monoclinic TiWSi4 [C2/m, No. 12]
functional: PET-OMat-S (machine-learned potential)
lowest optical phonon frequency at Γ (imaginary shown as negative): 58.11 cm-1

tetragonal Au3Ag2 [P4/m, No. 83]
functional: EAM (force field)
lowest optical phonon frequency at Γ (imaginary shown as negative): 67.08 cm-1

orthorhombic CaPdIn2 [Cmcm, No. 63]
functional: GGA-PBEsol
lowest optical phonon frequency at Γ (imaginary shown as negative): 73.31 cm-1

tetragonal La4AgAl [P4/mmm, No. 123]
functional: GGA-PBEsol
lowest optical phonon frequency at Γ (imaginary shown as negative): 36.84 cm-1

CrPt5 [P4/mmm]
functional: PET-OMat-S (machine-learned potential)
lowest optical phonon frequency at Γ (imaginary shown as negative): 49.51 cm-1

rhombohedral ZrTiNi2Ge2 [R3m, No. 160]
functional: GGA-PBEsol
lowest optical phonon frequency at Γ (imaginary shown as negative): 133.3 cm-1

monoclinic LaCu3P2 [C2/m, No. 12]
functional: r²SCAN
lowest optical phonon frequency at Γ (imaginary shown as negative): 59.04 cm-1

orthorhombic Ca2CdO3 [Immm, No. 71]
functional: GGA-PBEsol
lowest optical phonon frequency at Γ (imaginary shown as negative): 117.0 cm-1

rhombohedral Y2ScAlO6 [R-3, No. 148]
functional: GGA-PBEsol
lowest optical phonon frequency at Γ (imaginary shown as negative): 119.6 cm-1
average ε∞: 4.508
direction-averaged n(0): 2.123
optical anisotropy Δn (ne − no): -0.130

orthorhombic Ga4AlPSb4 [Imm2, No. 44]
functional: GGA-PBEsol
lowest optical phonon frequency at Γ (imaginary shown as negative): 44.57 cm-1

orthorhombic Ni5Si [Cmmm, No. 65]
functional: r²SCAN
remark: doubtful
lowest optical phonon frequency at Γ (imaginary shown as negative): 184.5 cm-1

tetragonal Ti5Co4Al [P4/mmm, No. 123]
functional: GGA-PBEsol
lowest optical phonon frequency at Γ (imaginary shown as negative): 64.27 cm-1

TiVN [P3m1]
functional: GGA-PBEsol
lowest optical phonon frequency at Γ (imaginary shown as negative): 209.5 cm-1

tetragonal RbKCaH4 [I4mm, No. 107]
functional: PET-OMAD-S (machine-learned potential)
lowest optical phonon frequency at Γ (imaginary shown as negative): 72.59 cm-1

tetragonal Co5Si [P4/mmm, No. 123]
functional: PET-OMat-S (machine-learned potential)
lowest optical phonon frequency at Γ (imaginary shown as negative): 126.8 cm-1

tetragonal CdHg4SSe4 [I-4m2, No. 119]
functional: GGA-PBEsol
lowest optical phonon frequency at Γ (imaginary shown as negative): 19.41 cm-1